Ga3As2Sb (P3m1), on the lattice of In3As2Sb by r2SCAN → density of states within about 0.2 eV of the Fermi level 0.041 states/eV per atom
MoCo3 (Pm-3m) by OFR2 → density of states within about 0.2 eV of the Fermi level 0.605 states/eV per atom, mean Fermi velocity 2.727 10⁵ m/s, spin polarisation near the Fermi level -10.80 %, largest spin moment on one atom 0.369 μB
PdNi3Si4 (Amm2) by optPBE-vdW → density of states within about 0.2 eV of the Fermi level 0.300 states/eV per atom
Zr3O4 (I4/mmm) by PBEsol → density of states within about 0.2 eV of the Fermi level 0.206 states/eV per atom
Ta4NiCo (I422), +1.5% uniaxial strain along [001], other dimensions held by LDA → density of states within about 0.2 eV of the Fermi level 0.944 states/eV per atom, energy relative to the unstrained cell 4.137 meV/atom, uniaxial stress, positive in tension 6.004 GPa
In4Te3 (R-3m) by HSEsol → density of states within about 0.2 eV of the Fermi level 0.401 states/eV per atom
VNi (P21/m), -0.8% uniaxial strain along [010] by OFR2 → density of states within about 0.2 eV of the Fermi level 1.210 states/eV per atom, mean Fermi velocity 2.511 10⁵ m/s, energy relative to the unstrained cell 0.776 meV/atom, uniaxial stress, positive in tension -2.536 GPa
TiPt4Al (Cmmm), +2% biaxial strain in the (001) plane by LAK → density of states within about 0.2 eV of the Fermi level 0.392 states/eV per atom
Sc4BS3 (Cmmm) by r2SCAN → density of states within about 0.2 eV of the Fermi level 0.247 states/eV per atom
TiNbRu (I4mm) by r2SCAN → density of states within about 0.2 eV of the Fermi level 0.374 states/eV per atom, mean Fermi velocity 5.997 10⁵ m/s
YZrBi (P4/nmm) by PBEsol → density of states within about 0.2 eV of the Fermi level 0.888 states/eV per atom, shear modulus (Hill average) 36.66 GPa, Young's modulus (Hill average) 95.76 GPa, elastic constant C11 104.7 GPa, elastic constant C12 76.58 GPa, elastic constant C13 56.94 GPa
RhZn2Ga (P63/mmc) by r2SCAN → density of states within about 0.2 eV of the Fermi level 0.436 states/eV per atom
Zr2CdN (Cmcm) by AM05 → density of states within about 0.2 eV of the Fermi level 0.532 states/eV per atom
Ag3NiAl4 (P4/mmm) by r²SCAN+rVV10 → density of states within about 0.2 eV of the Fermi level 0.294 states/eV per atom
Zr4CdGa (I422), +1% uniaxial strain along [110] by r²SCAN+SOC → density of states within about 0.2 eV of the Fermi level 0.968 states/eV per atom, energy relative to the unstrained cell 0.608 meV/atom, uniaxial stress, positive in tension 0.992 GPa
Hf2ZrSe2Te4 (P3m1), -0.8% uniaxial strain along [11-20] by mBEEF → density of states within about 0.2 eV of the Fermi level 0.165 states/eV per atom
Sc2RuCo (P4/mmm) by BEEF-vdW → density of states within about 0.2 eV of the Fermi level 0.615 states/eV per atom, mean Fermi velocity 4.063 10⁵ m/s
Co2STe (P-4m2) by r2SCAN → density of states within about 0.2 eV of the Fermi level 0.731 states/eV per atom, mean Fermi velocity 3.072 10⁵ m/s
MgLaAuGe2 (I-4m2) by r2SCAN → density of states within about 0.2 eV of the Fermi level 0.473 states/eV per atom, Drude plasma energy (mean over directions) 3.527 eV, Drude plasma energy (in the basal plane) 3.113 eV, resistivity times mean free path, ρλ (mean over directions) 18.13 10⁻¹⁶ Ω m², resistivity times mean free path, ρλ (in the basal plane) 25.27 10⁻¹⁶ Ω m², resistivity times mean free path, ρλ (along c) 11.58 10⁻¹⁶ Ω m²
LaIrGa3 (I4mm) by PBEsol → density of states within about 0.2 eV of the Fermi level 0.568 states/eV per atom, shear modulus (Hill average) 31.38 GPa, Young's modulus (Hill average) 85.20 GPa, elastic constant C11 135.8 GPa, elastic constant C12 64.46 GPa, elastic constant C13 87.53 GPa
Pt2CuAl (P4/mmm) by HSE12 → density of states within about 0.2 eV of the Fermi level 0.147 states/eV per atom
ScAlGe (I4/mmm) by r²SCAN+rVV10 → density of states within about 0.2 eV of the Fermi level 0.373 states/eV per atom
HfV3P2 (I4mm) by HSE06 → density of states within about 0.2 eV of the Fermi level 0.473 states/eV per atom
PdNiAuIn (Pmmm), -1% biaxial strain in the (001) plane by PBEsol → density of states within about 0.2 eV of the Fermi level 0.274 states/eV per atom, energy relative to the unstrained cell 2.236 meV/atom, mean in-plane stress, positive in tension -2.370 GPa
Mg2TaIn (P4/mmm) by r2SCAN → density of states within about 0.2 eV of the Fermi level 0.356 states/eV per atom, mean Fermi velocity 5.257 10⁵ m/s, Drude plasma energy (mean over directions) 4.070 eV, Drude plasma energy (in the basal plane) 4.138 eV, Drude plasma energy (along c) 3.930 eV, resistivity times mean free path, ρλ (mean over directions) 20.11 10⁻¹⁶ Ω m²
Zr3N (P6322) by PBEsol → density of states within about 0.2 eV of the Fermi level 0.692 states/eV per atom
HP-LaPdSn, +3% uniaxial strain along [11-20] by rSCAN → density of states within about 0.2 eV of the Fermi level 0.271 states/eV per atom
Y5N4 (R-3m) by r²SCAN+D3(BJ)-ATM → density of states within about 0.2 eV of the Fermi level 0.300 states/eV per atom
Nb2GaAl3 (R-3m) by LDA → density of states within about 0.2 eV of the Fermi level 0.552 states/eV per atom
CdSn3Se4 (P4/mmm), +4.5% shear strain between [100] and [001] by BEEF-vdW → density of states within about 0.2 eV of the Fermi level 0.089 states/eV per atom, energy relative to the unstrained cell 2.915 meV/atom, shear stress 0.748 GPa
Ca2Rh3Pd (R-3m), on the lattice of Ca2Rh3Ni by r²SCAN+rVV10 → density of states within about 0.2 eV of the Fermi level 0.655 states/eV per atom
Ag2Au3Zn (P4/mmm) by r²SCAN+rVV10 → density of states within about 0.2 eV of the Fermi level 0.261 states/eV per atom